InGaZnO4 (amorphous, quench rate = 270 K/ps), Ga atom (neighbours O at 1.83, 1.87, 1.89 and 1.91 Å; nearest metal In at 2.79 Å; 3.52 Å from the defect) at interstitial H (charge +1; as a hydroxyl; nearest metals In at 2.7 Å, Zn at 2.8 Å, In at 2.8 Å, In at 3.1 Å and In at 3.1 Å) by LAK ΔSCF on r2SCAN geometries (remark: not checked against measurements; a learned potential made the glass; includes a lasting rearrangement of the glass; without the cell's charged background, about 0.2 eV higher per unit of positive charge) => Ga 2p XPS binding energy shift vs. the mean over Ga atoms in the defect-free film 0.62 eV